When a free-standing (101) slab of polar orthorhombic (Pca21) Hf0.5Zr0.5O2 with 6 cation layers (polar axis c, Hf and Zr in alternate planes, with 1 × (F⁻ added on the positive face and O replaced by F on the negative face) per 37 Å² cell) is calculated with one-shot HSE06 on r2SCAN+rVV10 orbitals and geometries (remark: not checked against measurements), the surface formation energy (mean of both faces, relative to the crystal and free HF and H2O at 0 K) is 0.93 J m-2, the E_rel w.r.t. bulk monoclinic P21/c, HF(g) and H2O(g) at 0 K is 422.5 meV per cation, the E(parent bulk) − E(monoclinic P21/c bulk) is 66.1 meV per cation, the total-energy change from the pristine slab per charge pair introduced at the surfaces, with HF as reactant and H2O as product (negative = exothermic) is -3.563 eV and the IE shift vs. bare film (from bulk Ev, avg. of both faces) is 0.44 eV.

We ran one-shot HSE06 on r2SCAN+rVV10 orbitals and geometries on an antipolar Pbca HfO2 (100) slab in vacuum (6 cation layers) (indexed on a 10.0 × 5.2 × 5.0 Å cell, with 1 × (O replaced by NH) on each face per 26 Å² cell) (remark: not checked against measurements) and found that its surface formation energy (mean of both faces, relative to the crystal and free NH3 and H2O at 0 K) is 2.59 J m-2, its E_rel w.r.t. bulk monoclinic P21/c, NH3(g) and H2O(g) at 0 K is 764.6 meV per cation, its E(parent bulk) − E(monoclinic P21/c bulk) is 56.9 meV per cation and its ΔE per O → NH substitution vs. the bare slab (NH3 in, H2O out, negative if favorable) is 1.033 eV.